Simulation summary

Within r2SCAN+rVV10, a surface Cu atom (bonded to 9 Cu, and to Br of the adsorbate; level with the adsorbate-free surface's top heavy atom; one of 5 alike) beside reacted SiBr4 (split into Br3Si (on Cu) and Br (on Cu)) on bare Cu(111) (coverage 1.14 per nm²) (remark: other products may be lower) is found to have a shortest Cu–Cu bond length of 2.49 Å, a Cu-Cu bond length (max) of 2.58 Å and a surface–adsorbate Cu–Br bond length of 2.52 Å.